Calculated properties

r2SCAN meta-GGA gives LiLa3O in Pm-3m a magnetization M of 0.00 Bohr magnetons per atom. r²SCAN+rVV10 gives MnS in P-3m1 a maximum local moment m_max of 4.16 μB, a magnetization of 0.00 T and a ferromagnetic stabilization energy relative to the lowest competing magnetic order of -157.7 meV per magnetic atom. Measurements on MnS (α, Fm-3m) find an ordered moment of 5 μB (for Mn, low temperature, neutron diffraction).